{"formula": "α-MoO3", "sg": "Pnma", "case": "+3.6% shear strain between [010] and [100]", "xc": "DFT (LDA)", "directional harmonic mean hole mass ⟨1/mh*⟩⁻¹ [mₑ]": 1.606, "ΔE vs. the undeformed cell [meV/atom]": 2.132, "σ_shear [GPa]": 1.606}
{"formula": "trigonal CaZn2N2", "sg": "P-3m1, #164", "case": "at the lattice parameters of SrZn2N2", "xc": "DFT (LDA)", "remark": "doubtful: the gap is so narrow that the bands may be inverted", "directional harmonic mean hole mass ⟨1/mh*⟩⁻¹ [mₑ]": 0.122}
{"formula": "Sn3Ge3N8", "sg": "R-3m", "case": "+0.75% biaxial strain in the (0001) plane", "xc": "PBE+D3(BJ)", "remark": "doubtful", "directional harmonic mean hole mass ⟨1/mh*⟩⁻¹ [mₑ]": 1.050}
{"formula": "LaYAl2O6", "sg": "I-42m", "case": "+1.6% biaxial strain in the (001) plane, other dimensions held", "xc": "DFT (PBEsol)", "remark": "doubtful", "directional harmonic mean hole mass ⟨1/mh*⟩⁻¹ [mₑ]": 1.145}
{"formula": "Ga2Al2SiO8", "sg": "C2/m", "case": "-1.6% biaxial strain in the (001) plane", "xc": "DFT (PBE)", "remark": "doubtful", "directional harmonic mean hole mass ⟨1/mh*⟩⁻¹ [mₑ]": 3.229}
{"formula": "In2AlGaMg2O8", "sg": "Pm", "case": "+2% uniaxial strain along [001]", "xc": "DFT (LDA)", "remark": "doubtful", "directional harmonic mean hole mass ⟨1/mh*⟩⁻¹ [mₑ]": 2.549}
{"formula": "cubic KTO", "sg": "Pm-3m, #221", "case": "(001) in-plane biaxial strain of -3.6%", "xc": "DFT (LDA)", "remark": "doubtful", "directional harmonic mean hole mass ⟨1/mh*⟩⁻¹ [mₑ]": 1.357}
{"formula": "rhombohedral ScInGa2O6", "sg": "R3, #146", "xc": "DFT (PBEsol)", "remark": "doubtful", "directional harmonic mean hole mass ⟨1/mh*⟩⁻¹ [mₑ]": 1.918}
{"formula": "orthorhombic BeBrCl", "sg": "Ima2, #46", "case": "uniaxially strained by +2% along [001]", "xc": "GLLB-SC", "remark": "doubtful", "directional harmonic mean hole mass ⟨1/mh*⟩⁻¹ [mₑ]": 1.859}
{"formula": "trigonal Ca3SnBr8", "sg": "P3m1, #156", "xc": "DFT (LDA)", "directional harmonic mean hole mass ⟨1/mh*⟩⁻¹ [mₑ]": 2.661}
{"formula": "Zn5Se2Te3", "sg": "I-4m2", "xc": "DFT (LDA)", "directional harmonic mean hole mass ⟨1/mh*⟩⁻¹ [mₑ]": 0.186}
{"formula": "monoclinic ordered PbSe0.8Te0.2", "sg": "C2/m, #12", "case": "at 0.5 GPa", "xc": "DFT (PBEsol)", "remark": "doubtful: the gap is so narrow that the bands may be inverted", "directional harmonic mean hole mass ⟨1/mh*⟩⁻¹ [mₑ]": 0.094}
{"formula": "rhombohedral ordered AlP0.5As0.5", "sg": "R3m, #160", "case": "(0001) in-plane biaxial strain of -2%", "xc": "DFT (PBE)", "directional harmonic mean hole mass ⟨1/mh*⟩⁻¹ [mₑ]": 0.316, "ΔE vs. the undeformed cell [meV/atom]": 9.502, "mean in-plane stress σ∥ (positive = tensile) [GPa]": -3.524}
{"formula": "monoclinic scandium pyrogermanate", "sg": "C2/c, #15", "xc": "DFT (PBE)", "remark": "doubtful", "directional harmonic mean hole mass ⟨1/mh*⟩⁻¹ [mₑ]": 3.821}
{"formula": "defect chalcopyrite mercury gallium selenide", "case": "-3% biaxial strain parallel to (110), zero out-of-plane strain", "xc": "DFT (r2SCAN)", "directional harmonic mean hole mass ⟨1/mh*⟩⁻¹ [mₑ]": 0.274, "ΔE vs. the undeformed cell [meV/atom]": 15.31, "mean in-plane stress σ∥ (positive = tensile) [GPa]": -3.236}
{"formula": "Hf2ZrO6", "sg": "I4/mmm", "case": "at 12 GPa", "xc": "DFT (r2SCAN)", "remark": "doubtful", "directional harmonic mean hole mass ⟨1/mh*⟩⁻¹ [mₑ]": 0.703}
{"formula": "tetragonal BaAuTeF", "sg": "P4/nmm, #129", "xc": "DFT (LDA)", "directional harmonic mean hole mass ⟨1/mh*⟩⁻¹ [mₑ]": 0.351}
{"formula": "trigonal Li2CaZrO4", "sg": "P-3m1, #164", "xc": "DFT (LDA)", "remark": "doubtful: the gap is so narrow that the bands may be inverted", "directional harmonic mean hole mass ⟨1/mh*⟩⁻¹ [mₑ]": 1.436}
{"formula": "sellaite (magnesium fluoride)", "xc": "DFT (PBE)", "directional harmonic mean hole mass ⟨1/mh*⟩⁻¹ [mₑ]": 3.106}
{"formula": "monoclinic ordered Sn0.125Si0.875C", "sg": "Cm, #8", "case": "(001) in-plane biaxial strain of +0.5%", "xc": "DFT (PBEsol)", "directional harmonic mean hole mass ⟨1/mh*⟩⁻¹ [mₑ]": 0.651, "ΔE vs. the undeformed cell [meV/atom]": 0.837, "mean in-plane stress σ∥ (positive = tensile) [GPa]": 2.525}
{"formula": "InAlO3", "sg": "R-3c", "xc": "DFT (r2SCAN)", "directional harmonic mean hole mass ⟨1/mh*⟩⁻¹ [mₑ]": 4.516}
{"formula": "orthorhombic SrPbGeO4", "sg": "P2_12_12_1, #19", "case": "(010) in-plane biaxial strain of +1.5%", "xc": "DFT (PBE)", "remark": "doubtful", "directional harmonic mean hole mass ⟨1/mh*⟩⁻¹ [mₑ]": 2.005}
{"formula": "cubic potassium hexachlorostannate", "xc": "DFT (PBEsol)", "remark": "doubtful", "directional harmonic mean hole mass ⟨1/mh*⟩⁻¹ [mₑ]": 1.354}
{"formula": "tetragonal Ba2HfPbO6", "sg": "P4/mmm, #123", "case": "uniaxial ε_[001] = +2.4%, ε⊥ = 0", "xc": "DFT (r2SCAN)", "remark": "doubtful", "directional harmonic mean hole mass ⟨1/mh*⟩⁻¹ [mₑ]": 0.858}